Ti2Nb3Si4 (space group #14); r²SCAN; zz component of the Ti electric-field-gradient tensor in its principal axis system 1.75 ×10²¹ V/m²; ηQ(Ti) 0.24; size of the Ti NMR quadrupolar coupling CQ 10.5 MHz; highest nuclear quadrupole resonance frequency of titanium 2.23 MHz
CdPdTeO6 (space group #163); r²SCAN; zz component of the Cd electric-field-gradient tensor in its principal axis system -2.72 ×10²¹ V/m²; ηQ(Cd) 0.00; zz component of the Te electric-field-gradient tensor in its principal axis system 6.00 ×10²¹ V/m²; ηQ(Te) 0.00; zz component of the O electric-field-gradient tensor in its principal axis system -14.2 ×10²¹ V/m²; ηQ(O) 0.36
Sr2Cr2O7 (space group #12); r²SCAN+U; zz component of the Sr electric-field-gradient tensor in its principal axis system 6.19 ×10²¹ V/m²; ηQ(Sr) 0.59; size of the Sr NMR quadrupolar coupling CQ 45.6 MHz; highest nuclear quadrupole resonance frequency of strontium 7.39 MHz; zz component of the Cr electric-field-gradient tensor in its principal axis system 3.80 ×10²¹ V/m²; ηQ(Cr) 0.92
Cs3GaGe2O7 (space group #15); r²SCAN; zz component of the Ga electric-field-gradient tensor in its principal axis system -0.47 ×10²¹ V/m²; ηQ(Ga) 0.13; size of the Ga NMR quadrupolar coupling CQ 1.95 MHz; highest nuclear quadrupole resonance frequency of gallium 0.978 MHz; zz component of the Ge electric-field-gradient tensor in its principal axis system -9.20 ×10²¹ V/m²; ηQ(Ge) 0.49
KZnNpSe3 (space group #63); r²SCAN+rVV10; zz component of the K electric-field-gradient tensor in its principal axis system -0.30 ×10²¹ V/m²; ηQ(K) 0.24; size of the K NMR quadrupolar coupling CQ 0.439 MHz; highest nuclear quadrupole resonance frequency of potassium 0.221 MHz; zz component of the Zn electric-field-gradient tensor in its principal axis system -4.11 ×10²¹ V/m²; ηQ(Zn) 0.35
Ca2Fe2As2N (space group #12); r²SCAN; zz component of the As electric-field-gradient tensor in its principal axis system 2.79 ×10²¹ V/m²; ηQ(As) 0.69; size of the As NMR quadrupolar coupling CQ 21.0 MHz; highest nuclear quadrupole resonance frequency of arsenic 11.3 MHz; zz component of the N electric-field-gradient tensor in its principal axis system -1.37 ×10²¹ V/m²; ηQ(N) 0.10
CsLiAc2S4 (space group #63); r²SCAN+rVV10; zz component of the Cs electric-field-gradient tensor in its principal axis system -3.60 ×10²¹ V/m²; ηQ(Cs) 0.17; size of the Cs NMR quadrupolar coupling CQ 0.299 MHz; highest nuclear quadrupole resonance frequency of cesium 0.064 MHz; zz component of the Li electric-field-gradient tensor in its principal axis system -0.055 ×10²¹ V/m²; ηQ(Li) 0.63
Sr3Pt4Si2 (space group #12); r²SCAN; zz component of the Si electric-field-gradient tensor in its principal axis system 3.22 ×10²¹ V/m²; ηQ(Si) 0.29
C22H14O (space group #2); r²SCAN+rVV10; zz component of the O electric-field-gradient tensor in its principal axis system 15.0 ×10²¹ V/m²; ηQ(O) 0.57; size of the O NMR quadrupolar coupling CQ 9.29 MHz; highest nuclear quadrupole resonance frequency of oxygen 2.64 MHz
SrMg2Cd4 (space group I4/mmm); r²SCAN; zz component of the Sr electric-field-gradient tensor in its principal axis system 0.20 ×10²¹ V/m²; ηQ(Sr) 0.00; size of the Sr NMR quadrupolar coupling CQ 1.47 MHz; highest nuclear quadrupole resonance frequency of strontium 0.246 MHz; zz component of the Mg electric-field-gradient tensor in its principal axis system -0.33 ×10²¹ V/m²; ηQ(Mg) 0.00
CaZrIr2Al (space group #119); r²SCAN; zz component of the Ca electric-field-gradient tensor in its principal axis system 2.68 ×10²¹ V/m²; ηQ(Ca) 0.00; size of the Ca NMR quadrupolar coupling CQ 2.64 MHz; highest nuclear quadrupole resonance frequency of calcium 0.567 MHz; zz component of the Zr electric-field-gradient tensor in its principal axis system 5.38 ×10²¹ V/m²; ηQ(Zr) 0.00
HfAg9 (space group #12); r²SCAN; zz component of the Hf electric-field-gradient tensor in its principal axis system -9.70 ×10²¹ V/m²; ηQ(Hf) 0.92; size of the Hf NMR quadrupolar coupling CQ 790 MHz; highest nuclear quadrupole resonance frequency of hafnium 154 MHz
CaPtBi (space group #62); r²SCAN; zz component of the Ca electric-field-gradient tensor in its principal axis system 0.29 ×10²¹ V/m²; ηQ(Ca) 0.76; size of the Ca NMR quadrupolar coupling CQ 0.289 MHz; highest nuclear quadrupole resonance frequency of calcium 0.058 MHz; zz component of the Bi electric-field-gradient tensor in its principal axis system 21.9 ×10²¹ V/m²; ηQ(Bi) 0.03
K3PbIrO6 (space group #167); r²SCAN; zz component of the O electric-field-gradient tensor in its principal axis system -7.00 ×10²¹ V/m²; ηQ(O) 0.82; size of the O NMR quadrupolar coupling CQ 4.34 MHz; highest nuclear quadrupole resonance frequency of oxygen 1.18 MHz
CsYbS2 (space group P63/mmc); r²SCAN+rVV10; zz component of the Cs electric-field-gradient tensor in its principal axis system -18.6 ×10²¹ V/m²; ηQ(Cs) 0.00; size of the Cs NMR quadrupolar coupling CQ 1.55 MHz; highest nuclear quadrupole resonance frequency of cesium 0.331 MHz; zz component of the S electric-field-gradient tensor in its principal axis system 1.79 ×10²¹ V/m²; ηQ(S) 0.09
V2Co9Ga (space group #123); r²SCAN; zz component of the V electric-field-gradient tensor in its principal axis system 0.70 ×10²¹ V/m²; ηQ(V) 0.00; size of the V NMR quadrupolar coupling CQ 0.885 MHz; highest nuclear quadrupole resonance frequency of vanadium 0.190 MHz; zz component of the Ga electric-field-gradient tensor in its principal axis system 0.83 ×10²¹ V/m²; ηQ(Ga) 0.00